{"formula": "single Cu adatom on a coherently strained Ru bilayer on a substrate of Rh(111)", "xc": "PBEsol", "remark": "the added element's arrangement is assumed", "closest Ru separation at the energetically most favourable adsorption site [angstrom]": 2.49, "Δz from the clean surface's topmost atom, at the most stable binding site [angstrom]": 1.94, "Bader charge q in the most favorable site [e]": 0.06, "adatom spin moment magnitude (Hirshfeld) at the preferred adsorption site [μ_B]": 0.00, "hcp-hollow energy minus fcc-hollow energy [eV]": -0.032}
{"formula": "single Co adatom on Ru(0001) with Ta in a quarter of its top layer", "xc": "r2SCAN+rVV10", "remark": "the added element's arrangement is assumed", "closest Ru separation at the energetically most favourable adsorption site [angstrom]": 2.42, "Δz from the clean surface's topmost atom, at the most stable binding site [angstrom]": 1.72, "Bader charge q in the most favorable site [e]": 0.19, "adatom spin moment magnitude (Hirshfeld) at the preferred adsorption site [μ_B]": 2.31}